First-principles data

Calculations on a Ru-vacancy complex (Ru_Rh–Va_Rh) in Rh (in the lowest-energy configuration along its migration path) with r²SCAN (remark: a rival form or path lies close; the same calculation in PBEsol missed its lab check) yield a relaxation volume of -5.2 Å^3.
Calculations on gaseous SnH3(OSiMe3)⁺ (doublet, cation of: trihydrido(trimethylsiloxo)tin) with ωB97X-D3(BJ) yield a Hirshfeld partial charge on tin of 0.61 e, a Hirshfeld charge per terminal H on the central Sn atom of -0.05 e, a Hirshfeld charge on the trimethylsiloxo ligand of 0.54 e, an integrated spin density on the Sn atom (Hirshfeld partitioning) of 0.00, a Hirshfeld atomic spin population of each lone hydrogen atom on the central tin of 0 and a Hirshfeld spin population on the trimethylsiloxo ligand of 0.99.
Calculations on gaseous [Cd(OiPr)2]2 with PBE0-D3(BJ) yield a dipole moment μ of 0.01 D, an energy of the highest-lying occupied molecular orbital of -6.80 eV, a calculated ΔE_HOMO-LUMO of 5.58 eV, a zero point energy of 1024.0 kJ mol⁻¹, an absolute entropy at 298 K (standard state) of 750 J/(mol K) and a strongest infrared absorption peak, harmonic wavenumber of 1192 1/cm.
Calculations on an O atom (of a hydroxyl; neighbours Ga at 2.04 Å (which has 5 O), In at 2.09 Å (6 O); H at 0.982 Å; 0.98 Å from the defect) at interstitial H (charge +1; as a hydroxyl; nearest metals In at 2.7 Å, Ga at 2.7 Å, In at 2.7 Å, Ga at 2.8 Å and In at 2.9 Å) in amorphous indium-gallium oxide (1:1 In:Ga) with r2SCAN with a full core hole (remark: such values missed their lab check; a learned potential made the glass; includes a lasting rearrangement of the glass) yield a ΔE_onset (O K-edge XAS, relative to the same atom without the defect) of 1.13 eV and a shift of the intensity-weighted mean energy of the O K-edge absorption vs. the same atom with the defect absent of 0.97 eV.
With r2SCAN+rVV10, we obtain for an adatom of Hf on free-standing monolayer 1T-PtSe2 (remark: the same atoms are lower as another defect; not checked against measurements) an E_form of the neutral defect relative to bulk hcp Hf of -0.13 eV.
Calculations on the decomposition of adsorbed SiH2N(C(CH3)(NCH3))(CH3) to adsorbed SiHN(C(CH3)(NCH3))(CH3) and adsorbed H over the Co/Si-terminated (100) surface of CoSi with rev-vdW-DF2 (remark: not checked against measurements) yield a reaction energy for separately adsorbed reactants and products of 0.32 eV.
With r2SCAN+rVV10, we obtain for the clean Ag(100) surface after uptake of 12.0 Br atoms/nm² (1.33 nm² slab cell) (remark: a rebuilt layer, which a real surface needn't reach; from a provisional projection) a mean Ag–Ag back-bond ICOHP before modification (intact bonds, lifted surface Ag bonded to 4 added Br) of -0.77 eV and an ICOHP_avg of the unbroken back bonds to Ag following modification (raised surface Ag bearing 4 added Br) of -0.37 eV.
Calculations on the band of the bend of SiH bonded to two Cl and Si (2 modes per cell) at the reacting site after the step SiH2Cl2(g) → SiHCl2* + H* (at two neighbouring top atoms (bare Si and bare Si)) on otherwise H-covered Si(111) (1.2 nm² cell) with r2SCAN+rVV10 (remark: the product may have lower forms) yield a harmonic vibrational frequency of the band's lowest mode of 758 1/cm, a harmonic wavenumber of the highest mode in the band of 778 1/cm, a harmonic frequency (E ⊥ surface) of 758 1/cm and a harmonic wavenumber for an electric field parallel to the surface of 776 1/cm.
Calculations on the gas-phase dissociation InCl2(NMe3) → InCl(NMe3) + Cl with ωB97M-V//ωB97X-D3(BJ) (remark: not checked against measurements) yield a bond dissociation energy D_0 of 2.44 eV.
Calculations on the reaction Cu(acac)2* → Cu(CH3C(O)CHC(CH2)O)(acac)* + H* on Al-terminated θ-CuAl2(001) precovered with 5.5 CH3 per nm² (1.83 nm² cell, acac: acetylacetonate) with rev-vdW-DF2 (remark: this method missed its lab check on clean surfaces' barriers; a bond is so stretched that an adsorbate may be little more than its pieces; the layer rearranges into a higher form than its reference, and a lower one may exist; the surface itself rearranges) yield a barrier height from the adsorbed reactant to the transition state of 0.99 eV.
With HSE06 ΔSCF on r2SCAN+rVV10 geometries, we obtain for a Mo atom (in ClMoO2; bonded to 2 O and Cl, and to 2 O of the surface) of the adsorbed product of the step O-H* + MoO2Cl2 → O-MoO2Cl* + HCl on monoclinic HfO2(-111) hydroxylated to 2.3 bridged and 2.3 terminal OH groups/nm² (surface coverage 0.76 nm⁻²) (remark: its lab check passed, but had no case like this; its calibration, in a metal, may not carry over; the product may have lower forms; less sure, as electrons probably drifted into a level that the hole pulls down; functionals disagree widely; less sure for a transition metal in a compound) a BE(Mo 3d5/2) relative to E_vac of the surface prior to adsorption (single-line experimental calibration) of 238.67 eV.
With r²SCAN, we obtain for oxygen interstitial (O_i) in low-density amorphous InGaZnO4, density 5.53 g/cc (at a site where it rests at charge 0 as a peroxide ion, with O bonded to Zn at 1.89 Å, In at 2.10 Å, and O bonded to Ga at 1.88 Å, Zn at 2.13 Å) (remark: a learned potential made the glass; not checked against measurements, and a related check on crystals missed; a single hole may be bound too weakly; one site in one model; includes a lasting rearrangement of the glass) an effective two-electron correlation energy (U_eff) of -0.16 eV.
Calculations on gallium-doped ZrO2 in the polar Pca2_1 phase, Ga on 6.25% of cation sites with compensating V_O on 1.56% of O sites ((001) film, εxx = εyy = +3%, single SQS cell (Zr30Ga2O63)) with r2SCAN+rVV10 (remark: the polar phase is strongly distorted) yield an average Bader charge per Ga atom of 1.99 e, an average Bader charge per Zr atom of 2.69 e and an average Bader charge per O atom of -1.34 e.
With PBE0-D3(BJ)//ωB97X-D3(BJ), we obtain for electron-impact polar dissociation of CaH gas to H⁻ + Ca⁺ (remark: not checked against measurements) a thermochemical reaction threshold ΔE(0 K) of 7.22 eV.
Calculations on an isolated K⁰–V⁰ atom pair (zero of energy at infinitely separated atoms, lowest electronic state obtained) with scalar-relativistic LDA (remark: not checked against measurements) yield a potential energy of interaction with the atoms 0.5 Å apart of 886.1 eV, a potential energy of interaction with the atoms 0.6 Å apart of 522.8 eV, a potential energy of interaction with the atoms 0.7 Å apart of 309.6 eV, a potential energy of interaction with the atoms 0.8 Å apart of 181.5 eV, a potential energy of interaction with the atoms 0.9 Å apart of 113.6 eV and a potential energy of interaction with the atoms 1 Å apart of 75.49 eV.
With PBEsol, we obtain for the band of the symmetric C-H stretch of CH3 bonded to N (one mode per cell) at the reacting site after the step N-H* + SiMe2(NMe2)2 → N-SiMe(NMe2)2* + CH4 on (0001) surface of β-Si3N4 bearing 6.0 NH2 and 6.0 NH per square nanometer (1.5 nm² per periodic cell) (remark: the product may have lower forms) an average length of the stretching bonds of 1.113 angstrom.
With r2SCAN+rVV10//rev-vdW-DF2, we obtain for an adlayer of NH on Ir(211) (1.09 nm² cell) an integral formation energy per adsorbate at 0.9 nm⁻², NH3(g)/H2(g) references of -0.45 eV, an integral formation energy per adsorbate at 3.7 nm⁻², NH3(g)/H2(g) references of -0.20 eV, an integral formation energy per adsorbate at 5.5 nm⁻², NH3(g)/H2(g) references of 0.00 eV, an integral formation energy per adsorbate at 7.3 nm⁻², NH3(g)/H2(g) references of 0.16 eV, an integral formation energy per adsorbate at 9.1 nm⁻², NH3(g)/H2(g) references of 0.28 eV and an integral formation energy per adsorbate at 11.0 nm⁻², NH3(g)/H2(g) references of 0.37 eV.
Calculations on interstitial O near the interface of amorphous HfO2 on amorphous In3GaZn2O8 (0.9 Å into the amorphous HfO2 from interface 1, bonded to 2 Hf + 1 O at charge +1, bonded to 1 Hf + 1 In + 1 Zn at charge -2) with TASK (remark: one site in one model; shallow levels aren't counted) yield a thermodynamically stable charge state with EF at the valence band maximum of amorphous In3GaZn2O8 of 1 e and a stable charge q with the Fermi energy at the amorphous In3GaZn2O8 conduction-band edge of -2 e.
Calculations on Mo diffusion via vacancies in N1 Ta2 (P-31m) (occupying the Ta lattice site, associated with a missing Ta atom) with optB86b-vdW on r2SCAN geometries (remark: not checked against measurements) yield an Eb(solute–vacancy), with Eb > 0 for attraction of 0.23 eV.
Calculations on the removal of one surface atom as W(g) on initially bare W(110), after adsorbing 1.2 Cl per nm² (0.85 nm² cell) with rev-vdW-DF2//r2SCAN+rVV10 (remark: not checked against measurements; an upper bound) yield a lowest removal energy found among the sites, with any ligands supplied by the surface of 10.17 eV.
With ωB97M(2) with measured sublimation enthalpies, we obtain for the reaction Ru(acac)3(g) + 3/2 CH3OH(g) → Ru(s) + 6 C2H4(g) + 3 CO2(g) + 3/2 HCHO(g) (acac: acetylacetonate) (remark: the same calculation in ωB97M-V missed its lab check) a ΔH(298 K) of reaction of 3.82 eV.
Calculations on a germanium–silicon divacancy (Va_Ge–Va_Si) in zinc-blende SiGe (an ordered alloy, charge +1, spin 1/2, about Cs symmetry, nucleus: Ge with 4 Si at 2.38 to 2.44 Å, 5.97 Å from the atom with the most spin, mean of 2 alike) with DD-PBE0 on HSE06 geometries yield a Voronoi spin population of the atom of 0.022 electrons.
With B3LYP-D4/C-PCM with no outer waters, we obtain for the aqueous species In(C2H3N3)2(H2O)4³⁺ (octahedral, singlet, ligand bound by 2 ring N, protonated at ring N ×2; ligand, in any protonation state: 1,2,4-triazole) an In–N(ring) distance of 2.199 angstrom, a length of the shortest In–OH₂ bond of 2.223 angstrom and a maximum In–O distance to coordinated water of 2.240 angstrom.
With r2SCAN+rVV10, we obtain for the reaction O-H* + Hf(MeCp)2Me(OMe) → O-Hf(MeCp)2(OMe)* + CH4 (first ligand exchange) on low-cristobalite SiO2(101) with 4.9 single silanol groups per square nanometre (in-plane supercell area 1.63 nm²) (remark: not checked against measurements) an adsorption energy before reaction (negative if bound) of -1.20 eV, a reaction energy from separated reactants to separated products of -2.55 eV, a reaction energy at the most stable site found, from separated reactants to separated products of -2.66 eV, a reaction energy ΔE, separated reactants → adsorbed products (before desorption) of -2.59 eV and a desorption energy of the gas-phase product of 0.04 eV.
Calculations on gaseous Fe(CO)3(SMe2)⁻ (doublet, anion of: tricarbonyl(dimethyl sulfide)iron) with ωB97X-D3(BJ) yield a shortest centre–ligand Fe–C bond distance of 1.764 angstrom, a max. central atom-ligand distance d(Fe-C) of 1.770 angstrom, an iron–sulfur distance of 2.185 angstrom, a smallest carbon–iron–carbon angle of 100 deg, a largest C–Fe–C bond angle of 116 deg and a C-Fe-S bond angle (min.) of 104 deg.
Calculations on calcium-doped Hf0.5Zr0.5O2 in the polar Pca2_1 phase, Ca on 3.12% of cation sites with compensating V_O on 1.56% of O sites (+3% biaxially strained (001) film, disorder represented by a single Zr16Hf15CaO63 SQS, concerted polarization flip via Pbcm as the oxygens pass between cations from one side of their plane to the other) with PBEsol (remark: not checked against measurements) yield a ferroelectric switching barrier of 157.4 meV per formula unit, an energy difference between the reversed and initial states at fixed dopant positions of 0.7 meV per formula unit and a half of the polarisation reversal 2P_s along the c-axis of 71.0 μC/cm².
With HSE06 on r2SCAN+rVV10 geometries, we obtain for gallium-doped ZrO2 in the polar Pca2_1 phase, Ga on 12.5% of cation sites with compensating V_O on 3.12% of O sites (fully relaxed, one Zr28Ga4O62 SQS, lowest unconstrained polarization switching pathway found for 32 f.u.) (remark: the polar phase is strongly distorted; the saddle is unconfirmed) a calculated bandgap energy (at the transition state) of 5.20 eV.
With PBE0-D3(BJ), we obtain for the gas-phase reaction Si(NHEt)(NMe2)3 → Si(NH2)(NMe2)3 + C2H4 (remark: not checked against measurements) a heat of reaction at 298 K (ΔH, negative if exothermic) of 83.4 kJ mol⁻¹ and a reaction entropy at 298 K and 1 bar of 173 J/(mol K).
Calculations on an F atom (bonded to 3 Cu of the surface) of reacted GeF4 (split into F3Ge (on Cu) and F (on Cu)) on clean Cu(111) (surface coverage 1.14 nm⁻²) with PBEsol ΔSCF on r2SCAN+rVV10 geometries (remark: its lab check passed, but had no case like this; other products may be lower) yield a BE(F 1s) relative to the Fermi edge with single-line experimental calibration of 683.16 eV.
With r2SCAN+rVV10, we obtain for lanthanum-doped Hf0.5Zr0.5O2 in the polar Pca2_1 phase, La on 6.25% of cation sites with compensating V_O on 1.56% of O sites (σ = 0, Hf15Zr15La2O63 SQS (one configuration), homogeneous P reversal through P4_2/nmc) (remark: the tetragonal structure is distorted) an anion switching displacement relative to the cations (mean) of 0.522 angstrom and an anion effective charge Z_eff averaged over its displacement of -1.96 e.
Calculations on the gas-phase electron-impact dissociative ionization CH2FBr + e⁻ → Br⁺ + CH2F + 2e⁻ with B2GP-PLYP-D3(BJ)//ωB97X-D3(BJ) (remark: this method's mean absolute error is over its lab check's limit) yield a thermochemical reaction threshold ΔE(0 K) of 14.50 eV.
With r²SCAN, we obtain for Si_ad on Si-terminated RhSi(001) (MnP type) (unreconstructed surface, lowest-energy termination) (remark: this method missed its lab check on pure metals' adatoms; its lowest form is Si vacancy plus 2 × Si adatom; a lower form of the defect may exist; this ideal face wouldn't be stable in equilibrium) a migration energy Em for motion along [010] of 0.97 eV and an energy barrier for migration parallel to [010] from the lowest metastable minimum on the path of 0.84 eV.